Relaxed structures from a DFT study of interstitial N at the C core of the 90° Shockley partial in SiC (F-43m)

They can include metastable forms and reference structures, such as a clean host or a free molecule. Learned potentials proposed many of the starting structures, and made any amorphous part.

The defect in the perfect supercell (C288NSi288, charge +1), relaxed in r2SCAN:
577
Lattice="16.0065 -15.0911 0 16.0065 15.0911 0 0 0 12.3218" pbc="T T T"
C 16.005 -13.207 0.002
Si 17.785 -12.576 0
C 12.448 -10.69 0.002
C 17.784 -10.69 -0.001
Si 14.226 -10.062 0.001
C 8.892 -8.172 0.002
C 14.225 -8.177 0
Si 10.671 -7.545 0.001
C 10.67 -5.66 0
N 26.099 -5.25 0
Si 7.118 -5.029 0.001
Si 12.447 -5.033 -0.001
C 28.449 -3.179 0.017
C 7.116 -3.142 0.001
C 23.102 -3.131 0
Si 3.565 -2.511 0.002
Si 8.894 -2.517 -0.001
Si 24.865 -2.468 0.006
C 3.56 -0.626 0.001
C 19.558 -0.626 -0.001
C 24.884 -0.6 0.003
C 30.232 -0.633 0.006
Si 0.003 0 0.003
Si 5.338 0.002 0
Si 21.334 0.008 0.001
Si 26.672 0.007 0.005
C 21.339 1.892 0.001
C 26.675 1.889 0.003
Si 17.785 2.514 0
Si 23.115 2.526 0.002
Si 28.454 2.517 0.003
C 17.787 4.401 0
C 23.119 4.409 0.002
Si 19.566 5.033 0.002
Si 24.898 5.035 0.002
C 14.244 6.906 0
C 19.568 6.919 0.003
Si 16.027 7.542 0.003
Si 21.346 7.549 0.002
C 11.175 9.076 0
C 16.033 9.431 0.008
C 21.347 9.435 0.002
Si 17.809 10.063 0.004
C 17.793 11.949 0.004
Si 14.24 12.579 0.01
Si 12.722 10.055 0.051
Si 15.117 -12.576 1.542
C 15.116 -10.691 1.541
C 20.456 -10.685 1.537
Si 11.559 -10.059 1.542
Si 16.894 -10.062 1.539
C 11.559 -8.175 1.541
C 16.892 -8.176 1.539
C 22.24 -8.164 1.53
Si 8.005 -7.543 1.542
Si 13.337 -7.547 1.54
Si 18.668 -7.546 1.538
Si 24.019 -7.53 1.536
C 8.005 -5.657 1.542
C 13.335 -5.661 1.539
C 18.66 -5.659 1.539
Si 9.782 -5.031 1.54
Si 15.111 -5.033 1.538
Si 20.428 -5.025 1.541
C 4.451 -3.141 1.543
C 9.782 -3.144 1.54
C 15.114 -3.147 1.538
C 20.441 -3.14 1.54
Si 6.229 -2.513 1.541
Si 11.56 -2.519 1.539
Si 16.889 -2.516 1.538
Si 22.213 -2.502 1.546
C 0.893 -0.626 1.543
C 6.226 -0.626 1.54
C 11.561 -0.632 1.538
C 16.893 -0.63 1.538
C 22.223 -0.619 1.543
C 27.564 -0.627 1.544
Si 2.672 0.004 1.542
Si 8.005 -0.001 1.539
Si 13.34 -0.009 1.538
Si 18.669 0.002 1.539
Si 23.996 0.023 1.548
Si 29.344 0.003 1.546
C 2.67 1.889 1.54
C 8.005 1.887 1.537
C 13.343 1.876 1.539
C 18.673 1.888 1.54
C 24.004 1.901 1.544
C 29.344 1.886 1.543
Si 4.448 2.518 1.539
Si 9.783 2.506 1.536
Si 15.121 2.507 1.539
Si 20.45 2.52 1.541
Si 25.785 2.522 1.543
C 9.788 4.399 1.534
C 15.123 4.395 1.541
C 20.453 4.405 1.542
C 25.787 4.405 1.542
Si 6.226 5.036 1.536
Si 11.581 4.978 1.55
Si 16.903 5.027 1.542
Si 22.231 5.037 1.542
C 16.905 6.915 1.545
C 22.233 6.921 1.542
Si 18.685 7.547 1.544
C 18.687 9.434 1.547
Si 20.464 10.064 1.544
Si 16.91 12.582 1.546
C 23.939 -5.635 1.561
Si 25.623 -4.867 1.646
C 25.744 -3.041 1.586
Si 27.559 -2.508 1.559
C 11.606 6.864 1.562
Si 13.386 7.521 1.557
C 13.452 9.413 1.612
Si 15.197 10.062 1.579
C 15.131 11.947 1.55
C 10.663 9.454 3.019
C 16.007 -13.204 3.082
Si 17.786 -12.575 3.081
C 12.449 -10.689 3.082
C 17.785 -10.689 3.079
Si 14.227 -10.061 3.081
Si 19.563 -10.06 3.078
C 8.893 -8.172 3.082
C 14.226 -8.176 3.08
C 19.562 -8.173 3.076
Si 10.671 -7.545 3.081
Si 16.002 -7.547 3.079
Si 21.337 -7.542 3.075
C 10.67 -5.659 3.08
C 15.999 -5.662 3.079
C 21.312 -5.654 3.086
Si 7.119 -5.028 3.082
Si 12.447 -5.032 3.079
Si 17.772 -5.03 3.079
Si 23.069 -5.012 3.105
C 7.116 -3.142 3.081
C 12.448 -3.146 3.079
C 17.777 -3.144 3.078
C 23.101 -3.126 3.092
C 28.457 -3.141 3.087
Si 3.565 -2.511 3.084
Si 8.894 -2.515 3.08
Si 14.225 -2.52 3.078
Si 19.551 -2.511 3.08
Si 24.865 -2.452 3.12
C 3.56 -0.625 3.082
C 8.893 -0.628 3.079
C 14.228 -0.634 3.078
C 19.558 -0.626 3.08
C 24.882 -0.588 3.1
C 30.235 -0.628 3.084
Si 0.002 0.002 3.084
Si 5.338 0.003 3.08
Si 10.672 -0.005 3.078
Si 16.005 -0.004 3.079
Si 21.333 0.009 3.083
Si 26.672 0.011 3.088
C 5.337 1.89 3.079
C 10.674 1.884 3.077
C 16.008 1.883 3.079
C 21.339 1.893 3.082
C 26.676 1.892 3.084
Si 7.115 2.517 3.078
Si 12.456 2.497 3.082
Si 17.786 2.515 3.08
Si 23.115 2.527 3.085
Si 28.455 2.518 3.083
C 7.117 4.407 3.075
C 12.464 4.383 3.088
C 17.788 4.401 3.082
C 23.119 4.409 3.083
Si 8.894 5.03 3.074
Si 14.243 5.016 3.086
Si 19.567 5.033 3.082
Si 24.898 5.035 3.083
C 8.896 6.924 3.069
C 14.25 6.903 3.096
C 19.569 6.919 3.084
Si 10.668 7.546 3.059
Si 16.029 7.54 3.092
Si 21.347 7.55 3.083
C 16.049 9.428 3.11
C 21.348 9.435 3.084
Si 12.467 10.071 3.084
Si 17.815 10.063 3.096
C 17.794 11.949 3.087
Si 14.235 12.58 3.088
Si 15.117 -12.576 4.622
C 15.116 -10.691 4.621
C 20.453 -10.687 4.618
Si 11.559 -10.059 4.622
Si 16.894 -10.062 4.62
C 11.559 -8.175 4.621
C 16.893 -8.176 4.619
C 22.231 -8.17 4.614
Si 8.006 -7.543 4.622
Si 13.336 -7.547 4.62
Si 18.669 -7.545 4.618
Si 24.006 -7.542 4.614
C 8.006 -5.657 4.622
C 13.334 -5.662 4.619
C 18.66 -5.659 4.62
C 24.002 -5.652 4.616
Si 9.783 -5.03 4.621
Si 15.11 -5.034 4.618
Si 20.429 -5.025 4.624
Si 25.778 -5.016 4.618
C 4.451 -3.141 4.624
C 9.782 -3.144 4.62
C 15.113 -3.148 4.618
C 20.438 -3.139 4.622
C 25.779 -3.131 4.626
Si 6.229 -2.513 4.622
Si 11.56 -2.518 4.619
Si 16.888 -2.517 4.618
Si 22.21 -2.5 4.628
Si 27.564 -2.509 4.629
C 0.89 -0.629 4.623
C 6.226 -0.626 4.621
C 11.561 -0.631 4.618
C 16.893 -0.631 4.618
C 22.221 -0.616 4.626
C 27.563 -0.626 4.625
Si 2.67 0.002 4.622
Si 8.005 0.001 4.619
Si 13.34 -0.008 4.619
Si 18.668 0.002 4.619
Si 23.995 0.026 4.634
Si 29.345 0.002 4.625
C 2.668 1.888 4.621
C 8.005 1.889 4.618
C 13.344 1.878 4.62
C 18.674 1.888 4.62
C 24.002 1.904 4.629
C 29.344 1.886 4.623
Si 4.447 2.517 4.619
Si 9.784 2.514 4.617
Si 15.122 2.507 4.621
Si 20.45 2.521 4.622
Si 25.785 2.522 4.625
C 9.784 4.405 4.614
C 15.126 4.394 4.624
C 20.454 4.406 4.622
C 25.787 4.405 4.623
Si 6.224 5.032 4.616
Si 11.563 5.03 4.614
Si 16.904 5.026 4.624
Si 22.232 5.038 4.623
C 11.561 6.927 4.605
C 16.908 6.913 4.629
C 22.234 6.922 4.623
Si 13.345 7.544 4.622
Si 18.686 7.546 4.627
C 13.337 9.432 4.628
C 18.69 9.432 4.633
Si 15.127 10.061 4.63
Si 20.465 10.064 4.628
C 15.119 11.946 4.627
Si 16.901 12.578 4.625
C 16.006 -13.206 6.162
Si 17.785 -12.576 6.161
C 12.448 -10.691 6.162
C 17.784 -10.69 6.16
Si 14.226 -10.062 6.161
Si 19.561 -10.06 6.158
C 8.893 -8.172 6.163
C 14.225 -8.177 6.16
C 19.56 -8.174 6.157
Si 10.671 -7.545 6.162
Si 16.001 -7.548 6.159
Si 21.335 -7.543 6.155
C 10.67 -5.66 6.161
C 15.996 -5.662 6.158
C 21.331 -5.655 6.156
Si 7.12 -5.028 6.163
Si 12.447 -5.033 6.16
Si 17.767 -5.03 6.157
Si 23.106 -5.022 6.156
C 7.117 -3.142 6.162
C 12.448 -3.147 6.159
C 17.774 -3.144 6.158
C 23.109 -3.136 6.161
C 28.453 -3.144 6.168
Si 3.561 -2.514 6.163
Si 8.894 -2.515 6.16
Si 14.226 -2.522 6.158
Si 19.547 -2.509 6.159
Si 24.886 -2.505 6.166
C 3.558 -0.628 6.162
C 8.894 -0.628 6.159
C 14.229 -0.637 6.157
C 19.555 -0.624 6.16
C 24.891 -0.62 6.166
C 30.233 -0.63 6.165
Si 0 0 6.164
Si 5.337 0.001 6.161
Si 10.672 -0.003 6.158
Si 16.006 -0.005 6.158
Si 21.329 0.012 6.162
Si 26.672 0.005 6.166
C 5.336 1.888 6.16
C 10.673 1.886 6.156
C 16.011 1.88 6.158
C 21.337 1.895 6.163
C 26.674 1.888 6.165
Si 7.114 2.515 6.158
Si 12.453 2.509 6.155
Si 17.787 2.513 6.16
Si 23.113 2.531 6.165
Si 28.454 2.516 6.164
C 7.114 4.404 6.157
C 12.453 4.402 6.152
C 17.792 4.399 6.161
C 23.118 4.412 6.164
Si 8.892 5.03 6.155
Si 14.234 5.025 6.158
Si 19.568 5.032 6.163
Si 24.898 5.035 6.163
C 8.892 6.92 6.153
C 14.232 6.915 6.161
C 19.572 6.917 6.164
Si 10.67 7.545 6.152
Si 16.014 7.543 6.164
Si 21.349 7.549 6.164
C 10.667 9.435 6.161
C 16.008 9.43 6.17
C 21.351 9.435 6.165
Si 12.45 10.062 6.17
Si 17.792 10.061 6.167
C 17.787 11.947 6.165
Si 14.228 12.577 6.167
Si 15.116 -12.577 7.702
C 15.115 -10.692 7.702
C 20.452 -10.689 7.699
Si 11.559 -10.061 7.703
Si 16.893 -10.063 7.7
C 11.559 -8.176 7.702
C 16.891 -8.177 7.699
C 22.227 -8.172 7.697
Si 8.006 -7.543 7.703
Si 13.336 -7.548 7.701
Si 18.666 -7.546 7.697
Si 24.002 -7.545 7.692
C 8.006 -5.657 7.703
C 13.334 -5.662 7.7
C 18.655 -5.66 7.693
C 23.995 -5.655 7.695
Si 9.783 -5.031 7.701
Si 15.11 -5.034 7.699
Si 20.423 -5.026 7.687
Si 25.771 -5.025 7.704
C 4.449 -3.142 7.703
C 9.782 -3.144 7.7
C 15.113 -3.148 7.699
C 20.437 -3.14 7.695
C 25.778 -3.139 7.706
Si 6.228 -2.514 7.702
Si 11.56 -2.519 7.699
Si 16.888 -2.517 7.699
Si 22.209 -2.501 7.693
Si 27.562 -2.513 7.707
C 0.888 -0.63 7.704
C 6.226 -0.627 7.701
C 11.561 -0.633 7.697
C 16.892 -0.631 7.699
C 22.22 -0.618 7.699
C 27.562 -0.63 7.707
Si 2.668 0 7.702
Si 8.004 -0.001 7.699
Si 13.341 -0.011 7.694
Si 18.668 0.002 7.701
Si 23.996 0.019 7.698
Si 29.343 0 7.705
C 2.667 1.886 7.701
C 8.004 1.887 7.698
C 13.345 1.872 7.689
C 18.673 1.887 7.702
C 24.003 1.899 7.701
C 29.343 1.884 7.704
Si 4.445 2.515 7.7
Si 9.783 2.511 7.696
Si 15.122 2.506 7.695
Si 20.45 2.521 7.703
Si 25.785 2.519 7.704
C 9.784 4.401 7.695
C 15.127 4.393 7.693
C 20.454 4.405 7.704
C 25.787 4.403 7.704
Si 6.222 5.03 7.697
Si 11.564 5.022 7.692
Si 16.904 5.026 7.698
Si 22.231 5.038 7.704
C 11.561 6.919 7.694
C 16.907 6.913 7.698
C 22.234 6.921 7.704
Si 13.343 7.541 7.7
Si 18.684 7.545 7.702
C 13.329 9.429 7.716
C 18.685 9.432 7.702
Si 15.119 10.059 7.708
Si 20.462 10.063 7.702
C 15.116 11.944 7.708
Si 16.898 12.576 7.705
C 16.005 -13.207 9.243
Si 17.784 -12.577 9.241
C 12.448 -10.692 9.243
C 17.782 -10.691 9.24
Si 14.226 -10.063 9.242
Si 19.559 -10.062 9.239
C 8.893 -8.173 9.243
C 14.225 -8.177 9.241
C 19.556 -8.176 9.238
Si 10.671 -7.546 9.242
Si 16.001 -7.548 9.24
Si 21.329 -7.545 9.234
C 10.67 -5.66 9.242
C 15.998 -5.662 9.239
C 21.297 -5.658 9.222
Si 7.118 -5.029 9.242
Si 12.447 -5.033 9.241
Si 17.771 -5.031 9.237
Si 23.049 -5.02 9.201
C 7.115 -3.143 9.242
C 12.448 -3.147 9.239
C 17.777 -3.145 9.239
C 23.096 -3.132 9.229
Si 3.562 -2.513 9.243
Si 8.893 -2.517 9.24
Si 14.225 -2.52 9.239
Si 19.551 -2.512 9.238
Si 24.864 -2.473 9.216
C 3.558 -0.628 9.242
C 8.893 -0.63 9.239
C 14.228 -0.635 9.237
C 19.557 -0.626 9.24
C 24.884 -0.603 9.236
C 30.231 -0.633 9.247
Si -0.001 -0.001 9.244
Si 5.337 0.001 9.241
Si 10.671 -0.008 9.237
Si 16.005 -0.004 9.239
Si 21.332 0.008 9.24
Si 26.672 0.002 9.246
C 5.335 1.887 9.24
C 10.674 1.879 9.235
C 16.008 1.882 9.238
C 21.338 1.892 9.242
C 26.675 1.886 9.246
Si 7.113 2.513 9.238
Si 12.459 2.488 9.225
Si 17.785 2.514 9.241
Si 23.115 2.526 9.242
Si 28.454 2.515 9.244
C 7.114 4.402 9.237
C 12.469 4.364 9.212
C 17.788 4.401 9.241
C 23.119 4.408 9.243
Si 8.892 5.023 9.234
Si 14.242 5.012 9.23
Si 19.566 5.032 9.243
Si 24.898 5.034 9.243
C 8.89 6.915 9.235
C 14.249 6.901 9.226
C 19.568 6.918 9.243
Si 10.667 7.526 9.238
Si 16.025 7.538 9.236
Si 21.346 7.549 9.243
C 16.03 9.426 9.234
C 21.347 9.435 9.243
Si 17.805 10.062 9.24
C 17.789 11.947 9.244
Si 14.229 12.575 9.248
C 28.45 -3.15 9.252
C 10.647 9.432 9.302
Si 12.448 10.063 9.263
C 23.898 -5.652 10.736
Si 25.578 -4.929 10.675
Si 11.586 4.955 10.743
C 11.616 6.817 10.71
Si 15.115 -12.578 10.783
C 15.115 -10.693 10.782
C 20.452 -10.689 10.779
Si 11.559 -10.06 10.783
Si 16.893 -10.063 10.781
C 11.559 -8.175 10.782
C 16.891 -8.177 10.78
C 22.228 -8.172 10.778
Si 8.005 -7.543 10.783
Si 13.336 -7.547 10.781
Si 18.666 -7.547 10.778
Si 24 -7.54 10.762
C 8.005 -5.658 10.783
C 13.335 -5.662 10.781
C 18.658 -5.66 10.778
Si 9.782 -5.031 10.782
Si 15.111 -5.033 10.78
Si 20.426 -5.027 10.773
C 4.45 -3.142 10.783
C 9.781 -3.145 10.781
C 15.114 -3.147 10.779
C 20.44 -3.141 10.778
C 25.742 -3.086 10.76
Si 6.228 -2.514 10.782
Si 11.56 -2.52 10.78
Si 16.889 -2.517 10.779
Si 22.212 -2.503 10.775
Si 27.555 -2.529 10.786
C 0.89 -0.629 10.784
C 6.225 -0.628 10.781
C 11.56 -0.633 10.778
C 16.893 -0.631 10.78
C 22.222 -0.62 10.781
C 27.56 -0.641 10.792
Si 2.67 0.002 10.783
Si 8.004 -0.003 10.78
Si 13.34 -0.011 10.778
Si 18.669 0.002 10.781
Si 23.996 0.021 10.781
Si 29.341 -0.003 10.786
C 2.667 1.887 10.782
C 8.003 1.884 10.778
C 13.343 1.874 10.775
C 18.673 1.887 10.781
C 24.003 1.899 10.783
C 29.342 1.881 10.785
Si 4.446 2.515 10.78
Si 9.782 2.501 10.776
Si 15.12 2.506 10.778
Si 20.45 2.52 10.783
Si 25.785 2.52 10.784
C 9.787 4.389 10.772
C 15.123 4.395 10.777
C 20.453 4.405 10.783
C 25.787 4.404 10.784
Si 6.221 5.03 10.776
Si 16.902 5.027 10.781
Si 22.231 5.036 10.784
C 16.905 6.915 10.781
C 22.233 6.921 10.784
Si 13.378 7.51 10.764
Si 18.684 7.546 10.783
C 13.404 9.408 10.76
C 18.686 9.433 10.783
Si 15.174 10.06 10.772
Si 20.462 10.063 10.783
C 15.123 11.943 10.788
Si 16.906 12.579 10.786
Si 19.561 -10.061 12.319
C 19.559 -8.174 12.319
Si 16.002 -7.548 12.32
Si 21.333 -7.543 12.317
C 15.999 -5.662 12.32
C 21.309 -5.656 12.319
Si 17.772 -5.031 12.319
Si 23.064 -5.014 12.316
C 12.448 -3.147 12.32
C 17.778 -3.145 12.32
Si 14.225 -2.52 12.32
Si 19.552 -2.512 12.32
C 8.893 -0.63 12.32
C 14.228 -0.634 12.319
Si 10.672 -0.008 12.319
Si 16.005 -0.004 12.32
C 5.337 1.89 12.32
C 10.673 1.88 12.318
C 16.007 1.883 12.32
Si 7.116 2.514 12.318
Si 12.457 2.493 12.318
C 7.117 4.406 12.316
C 12.46 4.378 12.314
Si 8.895 5.019 12.312
Si 14.239 5.014 12.32
C 8.924 6.936 12.305
Si 10.767 7.292 12.27
